Computed values

Q: What does HISS give for titanium on the zinc site near the interface of a-Al2O3 on a-InGaZn4O7 (d_int = 2.3 Å (in a-InGaZn4O7, from interface #1)) (remark: one site in one model; shallow levels aren't counted)?
A: The stable defect charge from VBM to CBM of amorphous InGaZn4O7 is 2 e.

Task: estimate the r2SCAN result for oxygen vacancy near the a-HfO2/a-InGaZn4O7 interface (at a depth of 5.1 Å in amorphous InGaZn4O7 from interface 2, with 2 Ga and 2 Zn nearest neighbors) (remark: one site in one model; shallow levels aren't counted; the defect moves or rebonds away from this site; a lower structure may be missing).
Answer: stable defect charge from VBM to CBM of amorphous InGaZn4O7 2 e